Calculated properties

DFT-LDA run on MnO8Pd6 (space group Fm-3m) finished: total magnetic moment per atom = 0.19 μ_B/atom
GGA-PBE run on rutile MnF2 (space group P42/mnm) (remark: not the ground state) finished: total magnetic moment per atom = 1.67 μ_B/atom
r2SCAN meta-GGA run on Co2KO4Rb2 (space group Fdd2) finished: total magnetic moment per atom = 0.11 μ_B/atom
r2SCAN+rVV10 run on CoH2O2 (space group P-3m1), biaxially strained by -1.5% in the (0001) plane, cell otherwise fixed finished: total magnetic moment per atom = 0.60 μ_B/atom